Computed values

Within r²SCAN+rVV10, niobium at the titanium position in AlPtCoTi in #160 (site fraction 1/8) (remark: doubtful) is found to have an energy of substitution of 1.3 eV.
GaAlCuLiSe$_4$ in #82 was studied in r2SCAN, where its G$_H$ equals 25.55 GPa, its polycrystalline Young's modulus (Hill) equals 66.49 GPa, its maximum zone-centre vibrational frequency of the computational cell equals 390.4 cm-1, its LiCuAl$_2$Se$_4$–LiCuGa$_2$Se$_4$ mixing energy (I$\bar{4}$2m endmembers as reference) equals 0.983 meV per atom, its polycrystalline Poisson's ratio ν (Hill average) equals 0.301 and its polycrystalline longitudinal sound velocity equals 4.474 km s⁻¹.
Neutral gallium on the aluminum site (next to 3 P and 1 Sb) in Al$_2$Ga$_3$P$_2$Sb$_3$ in #160 (30-atom supercell) was studied in r2SCAN, where its mean density of states in a window of roughly ±0.4 eV centred on E$_F$ equals 0.034 states/eV per atom.
Within r²SCAN+rVV10, Co6NiAgCu4 in Cm is found to have a magnetic moment of 1.0 Bohr magnetons per atom.
An isolated sheet of CaO$_4$Cl$_2$ in #68 (thickness 1 layer) was studied in HISS, where its calculated band-gap energy equals 5.7 eV.
The (010) surface of In5P4Sb in Cm (8.5 Å film) was studied in r2SCAN, where its conduction band minimum below the vacuum level equals 3.8 eV.
Within HSE06, Cu$_3$Ag$_4$ in #107 is found to have a calculated band-gap energy of 0.0 eV.
Within r2SCAN, Y$_2$LaCaC$_8$ in #74 is found to have an average volume per atom of 15 Å3/atom.
Zn$_6$Au$_2$CaSr$_3$ in #6 was studied in PET-OMat-S (machine-learned potential), where its compression modulus equals 32 GPa.
AuNiSr$_3$ in #12 was studied in PBEsol, where its average volume per atom equals 33 Å3/atom.
The (101) surface of Co2Fe in I4/mcm (8.6 Å film) was studied in PBEsol, where its E$_{surf}$ equals 2.1 J/m^2.
PbBrI in #166 was studied in vdW-DF-C09, where its calculated widest band gap in the vicinity of the Fermi level equals 1.986 eV and its calculated energy separation between the highest filled and lowest empty states equals 1.986 eV.